Computed values

α-quartz SiO2 (10-10) slab, vicinal silanol coverage 7.6 nm⁻², etch step (*O)2SiF2 + HF(g) → (*O)SiF3 + *OH (HF breaking the Si-O back bond, with a neighbouring group of the surface as the proton's relay; once the site has reacted with 1 HF), 1.31 nm² cell | HSE06-D3(BJ)//r2SCAN+rVV10 (remark: r2SCAN+rVV10 missed its lab check on barriers) | activation energy from the adsorbed state: 1.36 eV | ΔE‡ measured from the separated reactants: 0.66 eV | ΔE‡_rev: 1.03 eV